First-principles data

We ran r2SCAN on a V_O carrying 2 extra F atoms near the Si4O5N2/Si(001) heterointerface (in the amorphous Si4O5N2, 4.7 Å away from interface 1) (remark: one site in one model; its depth differs with its charge; not checked against measurements) and found that its −ΔE for the capture of 2 free F atoms, with q = 0 before and after capture is 12.87 eV, its binding energy w.r.t. 2 gas-phase F atoms (positive when bound), mid-gap Fermi level of Si is 12.87 eV and its Eb(2 F), free-atom reference, positive if bound, EF at EC(Si) is 12.87 eV.

When the band of the up-and-down vibration of H bonded to three Ir (one mode per cell) at the reacting site before the step F* + H* → HF (earlier: HF dissociates at a bond to H) on bare iridium (111) substrate (slab model with a cell area of 1.0 nm²) is calculated with PBEsol (remark: such values missed their lab check in r2SCAN+rVV10), the harmonic normal-mode frequency is 1162 cm⁻¹.

We ran TASK on r2SCAN geometries on heavily doped GaSb (F-43m) with 3.12% substitution of Ga by Ca ([Ca] = 5.5×10²⁰ cm⁻³) (dopants neutral and periodically arranged, cell fixed at undoped r2SCAN+rVV10, Wyckoff site symmetry 3m, no SOC) (remark: not checked against measurements; another form is close in energy, and other methods may prefer it) and found that its Fermi level position below the VBM in a rigid-band model of the undoped host with the same number of holes is 0.272 eV and its rigid-band DOS at EF of the host at the same p-type carrier concentration is 3.2e+21 per eV per cm³.

We ran HSE06 on a Si vacancy near the Si2N2O/Si(001) interface (0.9 Å into the Si from interface 1, at a site bonded to 2 N + 2 Si, Fermi level at the VBM of Si, against Si) (remark: one site in one model; not converged with the cell's size; not checked against measurements) and found that its E^f (q = -3) is 8.19 eV.